DFT (LDA) gives orthorhombic NbTi3C2Si2 (Pmm2) ((010)-plane biaxial strain: +1%) a theoretical band gap of 0.00 eV.

DFT (PBEsol) gives monoclinic La4B2N5 (C2/m) (+1.6% [100] uniaxial strain) a theoretical band gap of 0.00 eV.

DFT (PBE) gives monoclinic HfZr2TiO8 (Pm) (+3% (001) biaxial strain, out-of-plane dimension fixed) a theoretical band gap of 3.03 eV.

HSE06@PBE predicts that BeSO4 (I-4) has a theoretical band gap of 9.07 eV.

HSEsol gives orthorhombic ordered Si0.125Ge0.875 (Pmm2) (+2.25% shear, axes [100] and [010]) a theoretical band gap of 0.55 eV.

r2SCAN0 gives ScTaO4 (Cmmm) a theoretical band gap of 5.14 eV.

DFT (PBE) predicts that ZrSn3S8 (R-3m) has a theoretical band gap of 0.66 eV.

PBE0 predicts that monoclinic Ta3VO10 (Pm) ((001)-plane biaxial strain: +2%) has a theoretical band gap of 3.59 eV.